[GGA-PBEsol] Mg4Ag2Cu (R-3m): density of states N(E) averaged over approximately E_F ± 0.4 eV = 0.329 states/eV per atom
[r²SCAN] YCo2BGe, (100) surface slab, slab thickness of about 7 Å, indexed in the ordered cell, Co atoms nearest the surface replaced with Pt: theoretical band gap E_g = 0.00 eV
[r²SCAN] CaZn3Al (I4mm): density of states N(E) averaged over approximately E_F ± 0.4 eV = 0.394 states/eV per atom
[rev-vdW-DF2] ordered Sr1.25Ca0.75Si (Pm), Ge-for-Si substitution (site 4 of 4), substitution level 1/8: theoretical widest band gap in the vicinity of the Fermi level = 0.365 eV, theoretical ε(lowest unoccupied) − ε(highest occupied) = 0.365 eV
[r²SCAN] Ta5Cu (C2/m): average volume per atom = 17.1 Å3/atom
[r²SCAN] gamma-manganese selenide(10-10) surface, 7.2-Å-thick slab (remark: not the ground state): CBM depth below vacuum = 4.00 eV
[r²SCAN+D4] Zn5SSe2Te2 (I-4m2), (100) surface, 6.1 Å film: γ_surf = 0.50 J/m²
[GGA-PBEsol] VAu3 (I4/mmm), neutral vanadium vacancy defect, 32-atom cell, Au-rich growth conditions: E_f = 0.77 eV
[HSE] Sr2NbO4 (I4/mmm), (100) surface, 6.0 Å film (remark: doubtful: it includes the strain energy of another functional's geometry): γ_surf = 0.97 J/m²
[GGA-PBEsol] LaRhPF (P4/nmm): density of states N(E) averaged over approximately E_F ± 0.4 eV = 0.459 states/eV per atom
[r²SCAN] O3-NaTiS2 (R-3m), neutral Na interstitial, 28-atom cell, from the pure elements: E_f = 1.79 eV
[GGA-PBEsol] NaBa3Ta2O9 (P-3m1), neutral Ba vacancy defect (site 1 of 2), 30-atom host supercell (remark: doubtful: a reported test of magnetic order or of stability may not show what is said of it): density of states N(E) averaged over approximately E_F ± 0.4 eV = 0.596 states/eV per atom
[HSE] Ta3W3Mo2 (Amm2), neutral Mo-on-Ta antisite (next to 2 Mo, 2 Ta and 4 W), 32-atom cell, from the pure elements (remark: doubtful: it includes the strain energy of another functional's geometry): E_f = -0.11 eV
[optPBE-vdW] Ca2AgZn3Sn4 (C222): density of states N(E) averaged over approximately E_F ± 0.4 eV = 0.250 states/eV per atom
[GGA-PBEsol] CsCuSe4 (P2_12_12_1), neutral Se vacancy defect (next to 1 Cu and 1 Se), supercell size: 48 atoms, reference: pure elements: E_f = 0.95 eV
[rev-vdW-DF2] HfPt4S2Se8, Sb substituting for Se (site 6 of 8) in a sheet, 1 in 16 (remark: doubtful): electron work function = 5.53 eV
[r²SCAN] KTlI2 (R-3m), (11-20) surface, 9.8 Å film: CBM depth below vacuum = 1.96 eV
[HSE] ordered LuSe0.75S0.25 (Pm-3m), neutral Lu vacancy defect (next to 2 S and 4 Se), supercell size: 32 atoms, reference: pure elements (remark: doubtful: it includes the strain energy of another functional's geometry): E_f = -0.55 eV
[r²SCAN] Hf2WAl3 (R-3m): density of states N(E) averaged over approximately E_F ± 0.4 eV = 0.560 states/eV per atom, shear modulus (VRH average) = 105.8 GPa, Hill-averaged Young's modulus = 258.3 GPa, stiffness matrix element C11 = 281.3 GPa, stiffness matrix element C12 = 82.47 GPa, stiffness matrix element C13 = 90.85 GPa
[GGA-PBEsol] Ga2SSe2(010) surface (Cm), 9.4-Å-thick slab: γ_surf = 0.42 J/m²
[vdW-DF] ScGeNbO6 (P42nm), neutral Ge vacancy, 36-atom cell: theoretical widest band gap in the vicinity of the Fermi level = 1.916 eV, theoretical ε(lowest unoccupied) − ε(highest occupied) = 0.119 eV
[HSE] ordered AgCl0.5Br0.5(100) surface (Fmm2), 16.8-Å-thick slab: theoretical band gap E_g = 2.90 eV
[GGA-PBEsol] SrSn2 (P-3m1), Zn-for-Sn substitution, substitution level 1/18: density of states N(E) averaged over approximately E_F ± 0.4 eV = 0.192 states/eV per atom
[HSE] Nb3MoCo3 (P6mm) (remark: doubtful): alloy formation enthalpy from the P6/mmm parent compounds Mo4Co3 and Nb4Co3 = -37.27 meV/atom